compound & symmetry & functional & a [angstrom] & lattice parameter c [angstrom] & density ρ [g/cc] & mean nearest-neighbor separation [angstrom] & shortest Sm–neighbor distance in the first coordination shell [angstrom] & longest Sm bond length in the first coordination shell [angstrom] \\
\hline
Cu$_4$LaMg$_2$Sm & P$\bar{6}$m2, No. 187 & GGA-PBEsol & 4.569 & 8.639 & 6.294 & 2.765 & 2.836 & 3.362 \\